At the r2SCAN0 level, copper hydride (P63mc, hexagonal) shows a theoretical smallest direct gap of 3.32 eV.
According to rVV10, kagome metal Bi5Ti3Cs has a V/N of 31.2 Å³ per atom.